First-principles data

gaseous AsI3 (name: arsenic triiodide) was studied in binary-encounter-Bethe (BEB) theory on G0W0 levels//ωB97X-D3(BJ) (remark: this method missed its lab check), where its peak electron-impact total ionization cross section (TICS) equals 21.1 Å².